First-principles data

4H-silicon carbide, Al$_\text{i}$, 4H, q = +3, n$_{def}$ = 1×10²⁰ cm⁻³, T = 300 K, RTA without phonon-carrier scattering by HSE06 (partly with r²SCAN force constants) + T-matrix and Boltzmann transport (remark: the same calculation in r2SCAN missed its lab check on dopants that give free carriers; the defect's scattering is probably a little low) → phonon frequency (below which 50% of the heat is carried) 3.6 THz, phonon mean free path (below which 50% of the heat is carried) 1300 nm